DFT results

SiO2(0001) (α-quartz, 9.7 geminal SiOH/nm²), etch step (*O)2SiF2 + Cl2(g) → (*O)SiClF2 + *OCl (Cl2 breaking the Si-O back bond), in-plane cell area of 1.44 nm²; transition-state theory on r2SCAN+rVV10 (remark: this method missed its lab check on barriers; a lower path may exist); common logarithm of the rate in s⁻¹ per empty site for crossing the barrier from the gas at 1 Torr and 25 °C -39.2; common logarithm of the rate in s⁻¹ per empty site for crossing the barrier from the gas at 1 Torr and 250 °C -21.6; common logarithm of the rate in s⁻¹ per empty site for crossing the barrier from the gas at 1 Torr and 600 °C -12.1; log₁₀[k(25 °C)/s⁻¹] for reaction from the adsorbed complex -35.2; log₁₀[k(250 °C)/s⁻¹] for reaction from the adsorbed complex -15.3; log₁₀[k(600 °C)/s⁻¹] for reaction from the adsorbed complex -4.7
H-covered GaN(0001) surface with (2×2) periodicity and N adatoms, reaction GeH4(g) + H* → GeH3* + H2(g) (exchange with a surface group; the molecule's H atom bonds to the surface group's H atom, and the rest of the molecule stays on the surface) at a surface N adatom, surface supercell of 1.05 nm²; transition-state theory on r2SCAN+rVV10 (remark: not checked against measurements); lg(r/s⁻¹) per free surface site, gas → TS, 1 Torr, 700 °C -5.0; lg(r/s⁻¹) per free surface site, gas → TS, 1 Torr, 900 °C -3.6; lg(r/s⁻¹) per free surface site, gas → TS, 1 Torr, 1100 °C -2.5; lg(k/s⁻¹), adsorbed state → TS, at 700 °C 2.2
otherwise hydrogen-terminated diamond(111), reaction C2H4(g) → C2H4* (addition to dangling bonds; one C atom bonds to the bare site) at a bare C atom, H bonded to a neighbouring C, A = 0.88 nm² per cell; transition-state theory on rev-vdW-DF2//r2SCAN+rVV10 (remark: r2SCAN+rVV10 missed its lab check on barriers; a barrierless path may exist); lg(r/s⁻¹) per free surface site, gas → TS, 1 Torr, 700 °C 1.7; lg(r/s⁻¹) per free surface site, gas → TS, 1 Torr, 900 °C 1.9; lg(r/s⁻¹) per free surface site, gas → TS, 1 Torr, 1100 °C 2.1
H-Si(110) surface with each top Si atom singly terminated, etch step (*Si)(*SiH)SiF2 + HF(g) → (*SiH)SiF3 + *SiH (HF breaking the Si-Si back bond; once the site has reacted with 1 HF), in-plane cell area of 1.25 nm²; transition-state theory on HSE06-D3(BJ)//r2SCAN+rVV10 (remark: r2SCAN+rVV10 missed its lab check on barriers; a higher saddle may lie on the way); common logarithm of the rate in s⁻¹ per empty site for crossing the barrier from the gas at 1 Torr and 25 °C -15.8; common logarithm of the rate in s⁻¹ per empty site for crossing the barrier from the gas at 1 Torr and 250 °C -7.9; common logarithm of the rate in s⁻¹ per empty site for crossing the barrier from the gas at 1 Torr and 600 °C -3.6; log₁₀[k(25 °C)/s⁻¹] for reaction from the adsorbed complex -10.2; log₁₀[k(250 °C)/s⁻¹] for reaction from the adsorbed complex -0.9